{"compound": "second transition state in the aqueous oxidation of the Si-Si bond of Si(OH)3-Si(SiH3)2GeH3 (a cluster model of SiGe) by peracetic acid", "system": "3 further explicit waters, etchant at 1 mol/L, multistep oxidation; at this point: H transfer", "method": "B3LYP-D4/C-PCM", "Si-Si distance (bond to the leaving group) [Å]": 2.369, "magnitude of the imaginary frequency [cm-1]": 542}
{"compound": "second TS in the oxidation of the Si-Si linkage of the SiH₂(SiH₃)-SiH₃ Si cluster by anionic HO₂⁻ in aqueous solution", "system": "2 further explicit waters, etchant at 1 mol/L, multistep oxidation; at this point: Si-O forms, Si-Si breaks, O-O breaks and H transfer", "method": "B3LYP-D4/C-PCM", "Si-Si distance (bond to the leaving group) [Å]": 2.465, "magnitude of the imaginary frequency [cm-1]": 528, "Si-O distance (forming bond) [Å]": 2.507, "angle between the forming bond and the bond to the leaving group [degrees]": 42}
{"compound": "first transition state in the aqueous cleavage of the Si-Si bond of SiF3-SiF3 (a cluster model of silicon) by OH⁻", "system": "3 further explicit waters, etchant at 1 mol/L, associative path; at this point: Si-O forms and H transfer", "method": "B3LYP-D4/C-PCM", "Si-Si distance (bond to the leaving group) [Å]": 2.315, "magnitude of the imaginary frequency [cm-1]": 59, "Si-O distance (forming bond) [Å]": 2.856, "angle between the forming bond and the bond to the leaving group [degrees]": 179}
{"compound": "transition state 2 in the aqueous-phase scission of the Si-Si bond of SiH(SiH₃)₂-SiH₃, a cluster model of Si, by the HF₂⁻ anion", "system": "2 further explicit waters, etchant at 1 mol/L, associative path; at this point: Si-Si breaks", "method": "B3LYP-D4/C-PCM", "Si-Si distance (bond to the leaving group) [Å]": 2.763, "magnitude of the imaginary frequency [cm-1]": 122}
{"compound": "third transition state in the aqueous cleavage of the Si-Si bond of SiH(OH)-SiH2 in the ring SiH(OH)(SiH2)5 (a cluster model of amorphous silicon) by F⁻", "system": "3 further explicit waters, etchant at 1 mol/L, associative path; at this point: H transfer", "method": "B3LYP-D4/C-PCM", "Si-Si distance (bond to the leaving group) [Å]": 4.065, "magnitude of the imaginary frequency [cm-1]": 827}
{"compound": "first intermediate in the aqueous cleavage of the Si-Si bond of SiH2-Si on an edge of a ten-atom cage cut from silicon and capped with H, as on a (100) face (a cluster model of silicon) by OH⁻ with N(CH3)4⁺", "system": "3 further explicit waters, etchant at 1 mol/L, its parts already together, associative path; at this point: adduct", "method": "B3LYP-D4/C-PCM", "Si-Si distance (bond to the leaving group) [Å]": 2.883, "Si-O distance (new bond) [Å]": 1.768, "angle between the new bond and the bond to the leaving group [degrees]": 171}
{"compound": "third transition state in the aqueous cleavage of the Si-Si bond of Si(OH)F-Si on an edge of a ten-atom cage cut from silicon and capped with H, as on a (100) face (a cluster model of silicon) by water (helped by H3PO4)", "system": "3 further explicit waters, etchant at 1 mol/L, associative path; at this point: H transfer", "method": "B3LYP-D4/C-PCM", "Si-Si distance (bond to the leaving group) [Å]": 4.132, "magnitude of the imaginary frequency [cm-1]": 864}
{"compound": "second transition state in the aqueous oxidation of the Si-Si bond of Si(OH)3-Si(OH)3 (a cluster model of silicon) by H2O2", "system": "3 further explicit waters, etchant at 1 mol/L, multistep oxidation; at this point: Si-O forms, Si-Si breaks, O-O breaks and 2 H transfers", "method": "B3LYP-D4/C-PCM", "Si-Si distance (bond to the leaving group) [Å]": 2.437, "magnitude of the imaginary frequency [cm-1]": 428}
{"compound": "fourth transition state in the aqueous cleavage of the Si-Si bond of SiF3-SiH2SiH3 (a cluster model of silicon) by OH⁻", "system": "3 further explicit waters, etchant at 1 mol/L, associative path; at this point: 2 H transfers", "method": "B3LYP-D4/C-PCM", "Si-Si distance (bond to the leaving group) [Å]": 4.215, "magnitude of the imaginary frequency [cm-1]": 419}
{"compound": "fourth transition state in the aqueous cleavage of the Si-Si bond of Si(SiH3)F2-SiH3 (a cluster model of silicon) by HF2⁻", "system": "4 further explicit waters, etchant at 1 mol/L, associative path; at this point: 2 H transfers", "method": "B3LYP-D4/C-PCM", "Si-Si distance (bond to the leaving group) [Å]": 4.652, "magnitude of the imaginary frequency [cm-1]": 650}
{"compound": "fourth intermediate in the aqueous cleavage of the Si-Si bond of SiHF2-SiH3 (a cluster model of silicon) by NH2O⁻", "system": "3 further explicit waters, etchant at 1 mol/L, associative path; at this point: with the bond broken and a new group on the center", "method": "B3LYP-D4/C-PCM", "Si-Si distance (bond to the leaving group) [Å]": 5.573}
{"compound": "first transition state in the aqueous cleavage of the Si-Si bond of SiH-Si at a corner of a ten-atom cage cut from silicon and capped with H, as on a (111) face (a cluster model of silicon) by water (helped by H3PO4)", "system": "3 further explicit waters, etchant at 1 mol/L, associative path; at this point: Si-O forms and H transfer", "method": "B3LYP-D4/C-PCM", "Si-Si distance (bond to the leaving group) [Å]": 2.339, "magnitude of the imaginary frequency [cm-1]": 52, "Si-O distance (forming bond) [Å]": 1.765, "angle between the forming bond and the bond to the leaving group [degrees]": 102}
{"compound": "third transition state in the aqueous cleavage of the Si-Si bond of Si(SiH3)(OH)2-SiH3 (a cluster model of silicon) by F⁻", "system": "2 further explicit waters, etchant at 1 mol/L, associative path; at this point: H transfer", "method": "B3LYP-D4/C-PCM", "Si-Si distance (bond to the leaving group) [Å]": 4.078, "magnitude of the imaginary frequency [cm-1]": 785}
{"compound": "second transition state in the aqueous oxidation of the Si-Si bond of SiF3-Si(SiH3)2GeH3 (a cluster model of SiGe) by H2O2", "system": "3 further explicit waters, etchant at 1 mol/L, multistep oxidation; at this point: Si-O forms, Si-Si breaks, O-O breaks and H transfer", "method": "B3LYP-D4/C-PCM", "Si-Si distance (bond to the leaving group) [Å]": 2.457, "magnitude of the imaginary frequency [cm-1]": 414}
{"compound": "first transition state in the aqueous cleavage of the Si-Si bond of SiF-Si at a corner of a ten-atom cage cut from silicon and capped with H, as on a (111) face (a cluster model of silicon) by HF2⁻ with NH4⁺", "system": "3 further explicit waters, etchant at 1 mol/L, its parts already together, associative path; at this point: Si-F forms and H transfer", "method": "B3LYP-D4/C-PCM", "Si-Si distance (bond to the leaving group) [Å]": 2.399, "magnitude of the imaginary frequency [cm-1]": 97, "Si-F distance (forming bond) [Å]": 2.311, "angle between the forming bond and the bond to the leaving group [degrees]": 177}
{"compound": "third transition state, HF₂⁻(aq) cleavage of Si-Si in SiH(SiH₃)₂-SiH₃ (cluster model of Si)", "system": "1 further explicit water, etchant at 1 mol/L, associative path; at this point: H transfer", "method": "B3LYP-D4/C-PCM", "Si-Si distance (bond to the leaving group) [Å]": 3.697, "magnitude of the imaginary frequency [cm-1]": 561}